Ti2Ru3 (I4/mmm) by DFT (PBEsol) => density of states within about 0.2 eV of the Fermi level 0.791 states/eV per atom, shear modulus (Hill average) 108.4 GPa, Young's modulus (Hill average) 283.3 GPa, elastic constant C11 419.6 GPa, elastic constant C12 156.4 GPa, elastic constant C13 160.5 GPa
Mn3Nb2Sc (P4/mmm, #123), at 8 GPa by DFT (PBEsol) => density of states within about 0.2 eV of the Fermi level 0.933 states/eV per atom, spin polarisation near the Fermi level -31.92 %, largest spin moment on one atom 0.460 μB
AlPd2Nb (P4/mmm, #123) by HISS => density of states within about 0.2 eV of the Fermi level 0.441 states/eV per atom, mean Fermi velocity 6.061 10⁵ m/s, shear modulus (Hill average) 73.66 GPa, Young's modulus (Hill average) 196.1 GPa, elastic constant C11 270.4 GPa, elastic constant C12 134.1 GPa
Cr2Ta (Fd-3m, #227), +2% uniaxial strain along [111], other dimensions held by rev-vdW-DF2 => density of states within about 0.2 eV of the Fermi level 1.046 states/eV per atom
Rh2Nb (Cmmm, #65) by r²SCAN+SOC => density of states within about 0.2 eV of the Fermi level 0.599 states/eV per atom
AlCuNiTi (F-43m, #216) by r2SCAN meta-GGA => density of states within about 0.2 eV of the Fermi level 0.476 states/eV per atom, mean Fermi velocity 3.305 10⁵ m/s, shear modulus (Hill average) 71.63 GPa, Young's modulus (Hill average) 187.7 GPa, elastic constant C11 215.1 GPa, elastic constant C12 139.6 GPa
Sc3As2 (R-3m) by PBEsol+SOC => density of states within about 0.2 eV of the Fermi level 0.861 states/eV per atom
Nb2W2CN3 (Amm2, #38), on the lattice of Ta2Nb2CN3 by HSE06 hybrid DFT => density of states within about 0.2 eV of the Fermi level 0.207 states/eV per atom
infinite-layer SrCuO2 (P4/mmm) by DFT-LDA => density of states within about 0.2 eV of the Fermi level 0.172 states/eV per atom, mean Fermi velocity 6.882 10⁵ m/s
CuNi2Ta (I4/mmm, #139), on the lattice of HfNi2Cu by DFT (PBEsol) => density of states within about 0.2 eV of the Fermi level 0.893 states/eV per atom, mean Fermi velocity 1.665 10⁵ m/s, largest spin moment on one atom 0.000 μB, Drude plasma energy (mean over directions) 2.569 eV, Drude plasma energy (in the basal plane) 2.726 eV, Drude plasma energy (along c) 2.223 eV
Al2PtIr (P4/mmm, #123) by DFT (PBEsol) => density of states within about 0.2 eV of the Fermi level 0.207 states/eV per atom, mean Fermi velocity 10.18 10⁵ m/s, shear modulus (Hill average) 104.5 GPa, Young's modulus (Hill average) 271.6 GPa, elastic constant C11 344.9 GPa, elastic constant C12 171.5 GPa
NiZnH3 (Pm-3m, #221) by MS1 => density of states within about 0.2 eV of the Fermi level 0.273 states/eV per atom